Computed values

Calculations on Sr2Ta2O7 (Cmc21) with HSE06 hybrid DFT yield a calculated E<sub>g</sub> of 4.40 eV. Experimentally, Sr2Ta2O7 (Cmcm) has a band gap of 4.6 eV (powder).